Simulation summary

Formula  Case  Method  Remark  Nuclear quadrupole coupling constant C_Q of ⁷¹Ga [MHz]
a-In–Ga–Zn–O with cation ratio In:Ga:Zn = 1:4:1  Ga atom (bonded to 4 O; 3.82 Å from the defect) at an O vacancy (charge 0; the missing O was bonded to 1 In, 1 Ga and 1 Zn; nearest metals Ga at 1.5 Å, In at 1.8 Å, Zn at 2.5 Å, Ga at 3.3 Å and Ga at 3.5 Å)  LAK on r2SCAN geometries  such values missed their lab check; a learned potential made the glass  23.6
amorphous Ga2O3 (a-Ga2O3)  Ga atom (bonded to 5 O; 2.91 Å from the defect) at an O vacancy holding two H (charge +2; as one H on metal and a hydroxyl; the missing O was bonded to 3 Ga; nearest metals Ga at 1.9 Å, Ga at 2.3 Å, Ga at 2.5 Å, Ga at 2.7 Å and Ga at 2.9 Å)  HSE06 on r2SCAN geometries  such values missed their lab check; a learned potential made the glass  16.6